Simulation summary

α-NiS in P63/mmc by r²SCANh => bulk modulus 111 GPa; vs experimental value: bulk modulus 156 GPa (NiAs type, diamond-anvil powder XRD)